Computed values

Within r2SCAN+rVV10, substitutional Cd on the Zn site (Cd(Zn)) in ordered Mg₀.₅Zn₀.₅Se (space group P4̄m2, #115) (chemically ordered alloy) is found to have a QTAIM charge of the Cd atom with the defect in the 0 charge state of 0.81 e.
Dissolved V in Nb4N3 (space group I4/mmm) (rich limits set by the pure elements or spontaneous vacancies, ignoring other compounds) was studied in PBEsol on r2SCAN geometries (remark: the same calculation in r2SCAN missed its lab check), where its Q (V_Nb mechanism, equilibrium, Nb-rich, from the most stable site) equals 5.38 eV and its N-rich equilibrium activation enthalpy of diffusion via V_Nb, with its most stable site as the zero of energy equals 3.35 eV.
N on O's site next to Y on Hf's site in HfZrO4 (space group Pc) (polar orthorhombic phase, Hf and Zr in alternate (001) planes, charge +3, spin 1/2, on the O site with 2 Hf and 1 Zr at a mean 2.11 Å, about C1 symmetry, nucleus: N with 2 O at 1.33 to 1.35 Å, 2 Zr at 2.26 to 2.74 Å and 1 Y at 2.34 Å, part of the defect and with the most spin) was studied in PBEsol on HSE06 geometries, where its ¹⁴N isotropic hyperfine coupling constant equals 16.5 MHz, its ¹⁴N dipolar HFCC A_dip (A∥ = A_iso + 2A_dip) equals 29.0 MHz, its quadrupolar coupling constant C_Q for nitrogen-14 equals 4.77 MHz and its atomic spin population (Voronoi partitioning) equals 0.476 electrons.
the homogeneous gas-phase protolytic reaction between SiF₃OCH₃ and CH₃OH producing SiF₂(OCH₃)₂ and HF was studied in CCSD(T)//ωB97X-D3(BJ), where its ΔH_r(T = 298 K) equals 30.8 kJ/mol.
Within binary-encounter-Bethe (BEB) theory on G0W0 levels//ωB97X-D3(BJ), gaseous CHBrI (name: bromoiodomethyl radical) (remark: not checked against measurements) is found to have an electron-impact ionisation rate coefficient for Maxwellian electrons at kT = 2 eV of 5.9e-16 m³/s, an electron-impact ionisation rate coefficient for Maxwellian electrons at kT = 3 eV of 4.1e-15 m³/s, an electron-impact ionisation rate coefficient for Maxwellian electrons at kT = 5 eV of 2.3e-14 m³/s and an electron-impact ionisation rate coefficient for Maxwellian electrons at kT = 10 eV of 1e-13 m³/s.
Substitutional P on the S site (P(S)) in zinc-blende ZnS (total spin moment of 1 μB in the 0 charge state and 0 μB in the -1 charge state) was studied in HISS (remark: the carrier changes its orbital on the way; such barriers missed their lab check, and real ones can be far lower), where its ΔE_b for electron capture, q = 0 (classical, from potential energy curves along the configuration coordinate) equals 1.31 eV, its electron capture barrier from Marcus theory (initial charge state 0) equals 2.06 eV and its Marcus barrier height for hole trapping at the defect with charge -1 equals 0.10 eV.
Within HSE06, an In-on-P antisite (In(P)) in zinc-blende indium(III) phosphide (charge +1, spin 3/2, about Td symmetry, nucleus: P with 4 In at 2.54 to 2.56 Å, 4.24 Å from the atom with the most spin, mean of 12 alike) (remark: the isotropic part lacks core polarization) is found to have an A_iso(³¹P) of 20.3 MHz and a b(³¹P) (A∥ = a + 2b) of 7.36 MHz.
SiHI₂* → SiI₂* + H* on the Si/Ti-terminated C54-TiSi₂(131) surface (lattice parameters a < b < c) was studied in rev-vdW-DF2 (remark: not checked against measurements), where its reaction energy for separately adsorbed reactants and products equals 0.50 eV.